DFT results

low-density amorphous InGaZnO4 (4.75 g/cm³), O atom (bonded to 1 In, 2 Ga and 1 Zn; to 1 In and 2 Ga without the defect; 2.86 Å from the defect) at interstitial H (charge -1; as H on metal; nearest metals Ga at 1.5 Å, Ga at 3.2 Å and In at 4.0 Å) / r²SCAN (remark: not checked against measurements; a learned potential made the glass; usually not the lowest form at this charge; without the cell's charged background, about 0.2 eV higher per unit of positive charge; with the core hole its sign may differ) / initial-state O 1s binding-energy shift (relative to its element's mean in the defect-free film) 0.65 eV / initial-state O 1s binding-energy shift (relative to the same atom without the defect) 0.14 eV